Calculated properties

2H-MoS2 in P63/mmc, hexagonal, point defect Cl_{i} | HSE06 | transition level above valence band (+1/-1) 0.57 eV | transition level below conduction band (+1/-1) 0.89 eV
(3 1 0)-oriented Zn2VO(PO4)2 surface in I4cm, tetragonal, top layer O, then O, O and ZnOP, from the bulk band edges | r²SCAN+U | ionization energy 7.57 eV